Simulation summary

Compound; Symmetry; System; Method; Remark; Result
amorphous Hf2Si2O5N2; -; reaction Hf-N + HF → Hf-F + H-N of one molecule with one Hf-N bond, at one 2.21 Å bond picked for a low transition state, with the attacked Hf bonded to 3 O and 4 N, and the leaving N to 2 Si and 2 Hf at angles of 94°, 94° and 142° to the bond; PBE0-D3(BJ) on r2SCAN+rVV10 geometries; "a learned potential made the glass; the molecule splits at another bond first; the attacked bond doesn't fully break"; calculated cell bandgap at the Γ point after the reaction 4.73 eV
splitting of AlH₂(N(CH₃)₃)* into AlH₂* and N(CH₃)₃* on the Al/Rh termination of RhAl(110); -; -; harmonic transition-state theory on RPBE//rev-vdW-DF2; -; "log10 of the forward rate constant in s⁻¹ at 200 °C 7.1; log10 of the forward rate constant in s⁻¹ at 300 °C 8.3; log10 of the forward rate constant in s⁻¹ at 400 °C 9.1; lg(k_rev/s⁻¹) at 300 °C, site-normalised, unit coverages 11.3"
α-cristobalite SiO2(101) with 4.9 single silanols per nm²; -; "band of the rock of CH3 bonded to C (mixed with the C-C stretch of CH3 bonded to C; the 3rd highest in wavenumber of 4 such; 6 modes per cell) at the reacting site after the step O-H* + Mo(NtBu)2(NMe2)2 → O-Mo(NtBu)2(NMe2)* + HNMe2, 1.6 nm² cell"; rev-vdW-DF2; "such values missed their lab check in r2SCAN+rVV10; the product may have lower forms"; intensity-weighted mean harmonic frequency 906 cm⁻¹
wurtzite AlN with Zr on 6.25% of the cation sites and compensating vacancies on 2.08% of the cation sites; -; (0001) film at -3% biaxial strain, one quasi-random Al44Zr3N48 cell, single domain; r2SCAN+rVV10; this method missed its lab check; effective d33 of a film clamped by its substrate, along the film normal 5.25 pm/V
cyclo[CCHCHCHCH] adsorbed on Mo/Si-terminated tetragonal MoSi2(110); -; -; rev-vdW-DF2; -; "smallest bond length between C of the adsorbate and Si of the surface 1.90 Å; smallest bond length between C of the adsorbate and Mo of the surface 2.27 Å; maximum C-C bond length within the adsorbate 1.45 Å; d(C–H) in the adsorbate 1.09 Å"
rearranged form of bare monoclinic HfO2(001), after replacing 5.7 O per nm² by S; -; 1.05 nm^2 surface supercell; r2SCAN+rVV10; a rebuilt layer, which a real surface needn't reach; E_vac(modified) − E_vac(unmodified), each relative to the potential deep in the slab 0.88 eV
monoclinic zirconia; -; complex of interstitial hydrogen and an oxygen monovacancy, charge -2, spin 1/2, on the O site with 4 Zr at a mean 2.21 Å, about C1 symmetry, nucleus: Zr with 6 O at 2.11 to 2.29 Å, with the most spin; DD-PBE0 on HSE06 geometries; -; spin-up minus spin-down electron count in the atom's Voronoi cell 0.268 electrons
gas-phase dissociation BH2(OSiMe3)⁺ → BH(OSiMe3) + H⁺; -; -; ωB97M-V//ωB97X-D3(BJ); not checked against measurements; dissociation energy at 0 K 8.30 eV
bare Cu(111) surface; -; "reaction AlMe2(OiPr) → AlMe(OiPr)* + Me* (AlMe2(OiPr) = isopropoxodimethylaluminium) at a full inhibitor layer of acetylacetone (enol) (bound by Hacac → C5H7O2* + ½ H2; 2.7 per nm²), less one molecule per cell,, simulation cell cross-section 1.48 nm²"; r2SCAN+rVV10; "not checked against measurements; a lower path may exist; from a constrained structure, not a true saddle; the inhibitors move aside, over an unknown barrier"; "E_TS − E(separated reactants) -1.07 eV; barrier height measured from the adsorbed state 0.77 eV; change in transition-state energy due to the inhibitor (inhibited − uninhibited, most favorable site on each) 0.16 eV"
gas-phase reaction SiBrCl3 → SiCl3 + Br; -; -; r2SCAN+rVV10//PBE0-D3(BJ); -; reaction enthalpy at 298 K 371.4 kJ mol⁻¹
a-In-Zn-O (cation ratio In:Zn = 1:1); -; "O atom (bonded to 3 In; to 3 In and 1 Zn without the defect; 2.42 Å from the defect) at an O vacancy (charge +2; the missing O was bonded to 4 In; nearest metals In at 2.1 Å, In at 2.3 Å, In at 2.3 Å, In at 2.6 Å and Zn at 3.0 Å)"; HSE06 on r2SCAN geometries; "such values missed their lab check; a learned potential made the glass"; C_Q (e²qQ/h) of ¹⁷O 4.58 MHz
low-density amorphous structure of InGaZnO₄ at 5.53 grams per cubic centimetre; -; "O atom (bonded to 2 In and 1 Zn; 2.72 Å from the defect) at interstitial H (charge +1; as a hydroxyl; nearest metals In at 2.6 Å, In at 2.6 Å, In at 2.7 Å, Ga at 2.8 Å and Ga at 2.8 Å)"; DFT-r2SCAN; "such values missed their lab check; a learned potential made the glass; includes a lasting rearrangement of the glass"; "C_Q (e²qQ/h) of ¹⁷O 5.17 MHz; electric field gradient asymmetry parameter 0.55"
amorphous In-Ga-Zn oxide (In:Ga:Zn = 1:2:1); -; "Ga atom (bonded to 4 O; 2.99 Å from the defect) at an O vacancy holding one H (charge +1; as H on metal; the missing O was bonded to 1 In, 2 Ga and 1 Zn; nearest metals Zn at 1.9 Å, In at 2.0 Å, Ga at 2.4 Å, Ga at 2.9 Å and Ga at 3.2 Å)"; DFT-r2SCAN; "such values missed their lab check; a learned potential made the glass; includes a lasting rearrangement of the glass"; "⁷¹Ga QCC (C_Q) 13.1 MHz; electric field gradient asymmetry parameter 0.81"
tantalum; Im-3m; free-standing [110] nanowire (d = 0.63 nm), 8 atoms per period; PBEsol on rescaled r2SCAN geometries; not checked against measurements; "E − E_bulk per atom at 0 K 2.095 eV atom⁻¹; excess energy normalized by the nominal surface area at 0 K 2.96 J/m^2"
a-InGaZnO (In:Ga:Zn = 5:1:6); -; "Zn atom (bonded to 4 O; to 5 O without the defect; 3.99 Å from the defect) at interstitial H (charge -1; as H on metal; nearest metals Zn at 1.9 Å, In at 2.0 Å, In at 2.2 Å, Zn at 3.2 Å and Ga at 3.3 Å)"; HSE06 on r2SCAN geometries; "such values missed their lab check; a learned potential made the glass; usually not the lowest form at this charge"; zinc-67 quadrupolar coupling C_Q -23.8 MHz
quartz-type germanium dioxide; -; boron replacing germanium, charge 0, spin 1/2, about C1 symmetry, nucleus: B with 3 O at 1.37 to 1.38 Å, part of the defect, 2.53 Å from the atom with the most spin; DFT-HSE06; -; "e²qQ/h for ¹¹B 3.35 MHz; asymmetry parameter η 0.07; spin-up minus spin-down electron count in the atom's Voronoi cell -0.002 electrons; PAW-sphere p spin population of the atom -0.001 electrons"